First-principles data

Calculations on the reaction C2H2(g) → C2H2* (addition to dangling bonds; one C atom bonds to the bare site) at a bare Si atom on otherwise H-covered 3C-SiC(001)-2×1 (with an H-terminated Si neighbour, 1.52 nm² supercell) with r2SCAN+rVV10 yield a formed C-Si bond length in the final state (FS) of 1.89 Å.

With r2SCAN+rVV10, we obtain for aniline adsorbed on hydroxylated monoclinic ZrO2(001), with 7.5 bridging OH per nm² (0.93 intact molecules per nm²) a surface distortion energy of 0.39 eV, an E_def(adsorbate) of 0.02 eV, a ΔE_int of the deformed adsorbate and slab of -1.62 eV and an E_ads,nl (nonlocal dispersion part of the adsorption energy) of -0.40 eV.

With PBE0-D3(BJ)//ωB97X-D3(BJ), we obtain for the product complex of the gas-phase protolysis RuCp2 + CH3CH2OH → Ru(CH3CH2O)Cp + CpH (singlet) (remark: not checked against measurements) a H − H(separated reactants) at 298 K of 140.2 kJ/mol.

With HSE06 + one-dimensional multiphonon theory, we obtain for C on Si's site next to C on Si's site in diamond cubic Si [Fd-3m] (net spin 1 μB at charge -1 and 0 μB at charge -2) (remark: the pair isn't bound at some charges; such values missed their lab check badly, and real capture can be far faster) a direct non-radiative multiphonon capture cross-section for electrons at 300 K, defect initially in charge state -1 of 1.3e-16 cm², a direct non-radiative multiphonon capture cross-section for electrons at 150 K, defect initially in charge state -1 of 5.4e-17 cm², a direct non-radiative multiphonon capture cross-section for electrons at 450 K, defect initially in charge state -1 of 1.8e-16 cm², an electron capture coefficient Cn at 300 K by direct multiphonon capture, initial charge state -1 of 2.8e-09 cm³/s and an apparent activation energy for thermally activated electron capture, from σn(T) near 300 K, capture at charge -1 of 0.02 eV.

With HSE06 on r2SCAN geometries, we obtain for a Ga atom (bonded to 4 O; 3.14 Å from the defect) at an O vacancy (charge +2; the missing O was bonded to 3 Ga; nearest metals Ga at 2.0 Å, Ga at 2.2 Å, Ga at 2.6 Å, Ga at 3.1 Å and Ga at 3.4 Å) in Ga2O3 with an amorphous structure (remark: such values missed their lab check; a learned potential made the glass) a ⁷¹Ga quadrupole coupling C_Q (eQV_zz/h) of 12.6 MHz.

Calculations on an O atom (neighbours Zn at 1.94 Å (which has 4 O), Zn at 2.03 Å (3 O), In at 2.11 Å (5 O), Zn at 2.22 Å (5 O); 3.25 Å from the defect) at an O vacancy (charge 0; the missing O was bonded to 3 In and 2 Zn; nearest metals Zn at 1.6 Å, In at 1.9 Å, In at 2.4 Å, Zn at 2.4 Å and In at 2.7 Å) in a-In-Zn-O (cation ratio In:Zn = 1:2) (broadened by 1 eV, energy scale aligned to the experimental peak of ZnO) with r2SCAN with a full core hole (remark: not checked against measurements; a learned potential made the glass; includes a lasting rearrangement of the glass) yield an O K-edge σ_abs at peak 1 of 2 of 0.96 Mb and a X-ray absorption cross-section σ at the 2nd of 2 O K-edge peaks of 0.65 Mb.

Calculations on the reaction Ni(CH2CHCH2)2* → Ni(CH2CHCH2)(CH2CHCH)* + H* on Si-terminated NiSi2(111) precovered with 15.6 Si per nm² (1.15 nm² cell) with rev-vdW-DF2 (remark: this method missed its lab check on clean surfaces' barriers; the surface itself rearranges; the layer rearranges into a higher form than its reference, and a lower one may exist) yield an activation energy from the adsorbed reactant of 1.22 eV, a transition-state energy relative to the gas-phase reactant of -0.75 eV and a transition-state energy relative to that on the clean surface, both referenced to the gas phase of 0.80 eV.

With r2SCAN ΔSCF on r2SCAN+rVV10 geometries, we obtain for a Si atom (bonded to N and 3 C) of intact adsorbed SiMe3(NMe2) on clean (100) surface of copper (θ = 0.99 nm⁻²) (remark: its lab check passed, but had no case like this; the hole is probably overscreened in this small cell) an EB(Si 2p3/2) (EF = 0, calibrated to one experimental line) of 101.25 eV.

With HSE06 ΔSCF on r2SCAN geometries, we obtain for calcium replacing gallium next to sulfur replacing nitrogen in wurtzite GaN [P63mc] (charge 0, atom: Ca with 4 N at 2.19 to 2.56 Å and 1 S at 2.53 Å, part of the defect) (remark: such values missed their lab check, which had only other elements) a Ca 2p core-level binding energy shift relative to substitutional Ca on the Ga site in charge state -1 of 0.30 eV.

Calculations on a 3-atom Fe cluster on bare RuAl(110) (lowest flat-lying form) with GGA-PBEsol yield a shortest Fe-Fe distance in the cluster of 2.38 Å, a shortest distance to a surface Ru atom of 2.34 Å, a qB(cluster) of -0.13 e, a ms of the cluster (Hirshfeld, net) of 9.1 μ_B and an energy to detach the cluster from the support with its shape held frozen (positive if bound) of 9.24 eV.

With r2SCAN-D4//ωB97X-D3(BJ), we obtain for the reactant complex of the gas-phase abstraction Rh(EtCp)(chd) + CH3 → Rh(cyclo[C(CH2CH2)CHCHCHCH])(chd) + CH4 (doublet; chd: 1,3-cyclohexadiene) (remark: not checked against measurements) a H − H(separated reactants) at 298 K of -5.4 kJ/mol.

With r²SCAN, we obtain for vanadium replacing titanium in rutile TiO2 (μ_tot(q = +1) = 0 μB, μ_tot(q = 0) = 1 μB) (remark: depends on the cell's size; from an extrapolated curve; such barriers missed their lab check, and real ones can be far lower) a classical barrier to electron trapping by the defect in charge state +1, from configuration-coordinate curves of 0.01 eV and a Marcus-theory energy barrier to electron capture, initial charge +1 of 0.01 eV.

Calculations on the band of the Ge-S stretch of SH bonded to Ge (one mode per cell) at the reacting site after the step S-H* + MoO2Cl2 → S-MoO2Cl* + HCl on dimerized Ge(100)-(2×1) slab with one Ge–SH and one Ge–H bond per dimer (all Ge–SH on the same side of the row) (supercell cross-section 1.3 nm²) with GGA-PBEsol (remark: not checked against measurements; the product may have lower forms) yield an IR intensity per cell with the field normal to the surface of 4.0 km/mol.

Calculations on gaseous MgCl(NH2) (name: amidochloromagnesium) with binary-encounter-Bethe (BEB) theory on G0W0 levels//ωB97X-D3(BJ) (remark: not checked against measurements) yield an electron energy E_max at peak ionization cross section of 65 eV.

Calculations on detachment of PF3 from surface-bound Rh(PF3), with both PF3 and Rh staying adsorbed, on Rh(100) with harmonic transition-state theory on RPBE//rev-vdW-DF2 (remark: the saddle is mainly another motion than the bond's breaking) yield a log10 of the reverse rate coefficient in s⁻¹ per surface site at 300 °C, for unit coverages of the reacting species of 9.2.

With HSEsol, we obtain for indium replacing hafnium next to an oxygen monovacancy in monoclinic HfO2 [P21/c] (most favourable atomic arrangement for each defect charge) (remark: not checked against measurements) a minimum principal component of the elastic dipole tensor, charge state +1, Fermi level at the valence band maximum (positive for expansion) of -2.4 eV, an intermediate principal value of the elastic dipole tensor (positive = expansive) for charge state +1, Fermi level at the VBM of 2.7 eV and a largest principal value of the elastic dipole tensor in charge state +1 with the Fermi level at the VBM (positive for lattice expansion) of 5.1 eV.

With BEEF-vdW on rev-vdW-DF2 geometries, we obtain for an ordered monolayer of the alcohol C18H38O (R-OH → RO* + ½ H2, R = octadecyl) on adsorbate-free TiN(100) (molecular coverage 4.48 nm⁻², 2 per periodic cell) (remark: not checked against measurements) a ΔE_rxn per molecule (vs uncoated surface + gas, negative if favourable) of -2.41 eV and a work function of the unfunctionalized surface of 3.14 eV.

With B3LYP-D4/C-PCM with 12 explicit outer waters, we obtain for [Au(C3H3N2)2]⁻ dissolved in water (linear, singlet, ligand bound by 2 ring N; ligand, in any protonation state: imidazole) an average Au–N bond distance to the ligand ring of 2.025 Å, a H-bond count with outer waters (solute as donor) of 0.00 and a total number of HBs accepted from the outer solvating waters of 3.

Calculations on the Co(CO)3(NO)* → Co(CO)3* + NO* step on a mixed Al/Co-terminated CoAl(110) slab carrying 3.3 co-adsorbed C2H5 per nm² (cell cross-section 0.91 nm^2) with rev-vdW-DF2 (remark: this method missed its lab check on clean surfaces' barriers; the barrier may be too high, as the path starts above the reactants' lowest state; the program warned about an electronic state) yield an activation energy from the adsorbed reactant of 0.80 eV and a transition-state energy relative to the gas-phase reactant of -2.28 eV.

Calculations on vacancy-mediated migration of antimony in Ni2Al3 [P-3m1] (replacing aluminum, with an aluminum-site vacancy as its partner) with optB86b-vdW on r2SCAN geometries (remark: not checked against measurements; the host rearranges differently round the pair and the lone vacancy; in the lowest pair an atom of Ni has filled the Al vacancy and left its own site empty) yield a vacancy–solute binding energy, positive for attraction of 0.84 eV.

Calculations on Hf0.75Zr0.25O2 (polar orthorhombic Pca2₁) doped with Al on 6.25% of the cation sublattice and charge-balanced by vacancies on 1.56% of O sites (zero stress, single Hf23Zr7Al2O63 SQS cell, homogeneous polarization switching with polar and spacer layers interchanged) with LDA (remark: not checked against measurements) yield a polarization reversal barrier of 44.4 meV per formula unit, a relative energy of the reversed state (initial state = 0, dopants not redistributed) of 26.1 meV per formula unit and a half the switched polarization along c of 46.2 μC/cm².

With r²SCAN, we obtain for a Ga atom (with a share of the trapped electrons; neighbours O at 1.88, 1.90 and 1.91 Å; nearest metal Ga at 2.56 Å; 1.63 Å from the defect) at an O vacancy with one H 2.8 Å away (charge -1; as H on metal; the missing O was bonded to 2 Ga and 2 Zn; the metals nearest to the vacant site are Ga at 1.5 Å, Ga at 1.6 Å, Zn at 2.5 Å, Zn at 2.8 Å and Ga at 3.6 Å) in amorphous InGaZnO4 of low density (5.24 g/cm³) (remark: not checked against measurements; a learned potential made the glass; metals trap two of the electrons, and in HSE06 such forms are almost never as stable as charge +1; without the cell's charged background, about 0.2 eV higher per unit of positive charge; with the core hole its sign may differ) an initial-state ΔBE(Ga 1s) vs. the Ga mean in the defect-free film of 0.05 eV and a change in the atom's initial-state Ga 1s binding energy on introducing the defect of -0.08 eV.

Calculations on a Zn atom (bonded to 4 O at 2.00 to 2.11 Å) in amorphous indium gallium zinc oxide with an atomic ratio of In:Ga:Zn = 1:3:6 (quenched structure 5, no defects) with HSE06 on r2SCAN geometries (remark: such values missed their lab check; a learned potential made the glass) yield an electric quadrupole interaction constant C_Q(⁶⁷Zn) of 25.3 MHz.

With r2SCAN+rVV10 + harmonic transition-state theory on rescaled r2SCAN geometries and vibrations, we obtain for fluorine hopping between interstitial positions in Mo2C [Pbcn] (∥ [001] (fastest axis), P_F2 = 1 bar, hypothetical dilute solid solution with no compound formed) (remark: not checked against measurements) a common logarithm of the permeability coefficient in atoms per metre per second at 100 °C of 7.8, a common logarithm of the permeability coefficient in atoms per metre per second at 400 °C of 12.2 and a common logarithm of the permeability coefficient in atoms per metre per second at 800 °C of 14.3.